Calculated properties

We ran MACE-MPA-0 (machine-learned potential) on InGaAl2S6 (R3) and found that its lowest ω_opt(Γ) (< 0 if imaginary) is 69.79 cm-1. When SrSO3 (P21/m) is calculated with PBEsol, the lowest ω_opt(Γ) (< 0 if imaginary) is 96.18 cm-1, the mean electronic dielectric constant ε∞ is 3.211 and the static refractive index n(0) averaged over directions is 1.792. We ran PET-OMat-S (machine-learned potential) on TiNiSi2 (P4/mmm) ((001) in-plane biaxial strain of +1.5%) and found that its lowest ω_opt(Γ) (< 0 if imaginary) is 82.56 cm-1. We ran PBE on tetragonal silicon disulfide and found that its lowest ω_opt(Γ) (< 0 if imaginary) is 111.8 cm-1. When Ta2AuPd (Pmmm) is calculated with MACE-MPA-0 (machine-learned potential), the lowest ω_opt(Γ) (< 0 if imaginary) is 81.04 cm-1. We ran PET-OMat-S (machine-learned potential) on Fe4GaS8 (F-43m) (remark: not the ground state) and found that its lowest ω_opt(Γ) (< 0 if imaginary) is 125.7 cm-1. When silicon-XII (ε_[0001] = -1%, uniaxial) is calculated with PET-OMAD-S (machine-learned potential), the lowest ω_opt(Γ) (< 0 if imaginary) is 61.08 cm-1. We ran MACE-MPA-0 (machine-learned potential) on Y2Ni3SbCl (R3m) and found that its lowest ω_opt(Γ) (< 0 if imaginary) is 59.34 cm-1. When CuO (P42/mmc) is calculated with PBEsol, the lowest ω_opt(Γ) (< 0 if imaginary) is 175.9 cm-1. We ran PET-OMat-S (machine-learned potential) on RuCuNb2 (P4/mmm) and found that its lowest ω_opt(Γ) (< 0 if imaginary) is 99.32 cm-1. When tetragonal strontium titanate is calculated with PET-OMat-S (machine-learned potential), the lowest ω_opt(Γ) (< 0 if imaginary) is -137.6 cm-1. When Zr2V2GeSi (P4mm) is calculated with SevenNet-l3i5 (machine-learned potential), the lowest ω_opt(Γ) (< 0 if imaginary) is 107.9 cm-1. We ran PBEsol on AgAu2In (F-43m) and found that its lowest ω_opt(Γ) (< 0 if imaginary) is 92.26 cm-1. We ran EAM (force field) on TaW (Cmmm) (ε_[010] = -1.5%, uniaxial) and found that its lowest ω_opt(Γ) (< 0 if imaginary) is 102.6 cm-1. We ran PBE on GaAlBi2 (P-4m2) and found that its lowest ω_opt(Γ) (< 0 if imaginary) is 34.67 cm-1. We ran PBE+D3(BJ) on AgO4I (I-42m) ((001) in-plane biaxial strain of -0.5%) and found that its lowest ω_opt(Γ) (< 0 if imaginary) is 71.86 cm-1.